According to r²SCAN, Tl2Pt3SnS6 in P-3m1 has an electronic permittivity of 9.46, a lowest optical vibration of 42 cm⁻¹, a highest vibration at Γ, with the longitudinal shift of 342 cm⁻¹, a largest principal refractive index of 3.16 and a mean Born charge of Pt of -0.40 e.

At the r2SCANh level, RbPrO2 in R-3m shows an electronic permittivity of 3.45, a lowest optical vibration at Γ of 66 cm⁻¹ and a highest vibration at Γ, with the longitudinal shift of 487 cm⁻¹.